Calculated properties

| formula | symmetry | theory | E_f [eV per atom] |
|---|---|---|---|
| CaTm2O4 | Fd-3m | DFT-HSE06 | -3.5 |
| MnAsO4·H2O | C2/c | r2SCAN+U | -1.5 |